When a-InGaZnO4 with interstitial H (charge state -1, H bonded to Ga (1.67 Å) and Zn (1.72 Å), closest O 2.51 Å away from H) is calculated with r2SCAN (remark: a learned potential made the glass; this method's wavenumbers just missed their lab check), the highest harmonic wavenumber of H is 1707 cm-1 and the Bader charge of H is -0.46 e.

When a substitutional H on an O site in amorphous gallium zinc oxide (Ga/Zn = 1/1) (charge state -1, H bonded to Ga (1.65 Å) and Zn (1.73 Å), closest O 2.62 Å away from H) is calculated with r2SCAN (remark: a learned potential made the glass; this method's wavenumbers just missed their lab check), the highest harmonic wavenumber of H is 1780 cm-1 and the Bader charge of H is -0.48 e.